Calculated properties

At the r²SCAN level, ScHS in P-6m2, No. 187 shows a mean electron mass of 0.88 electron masses.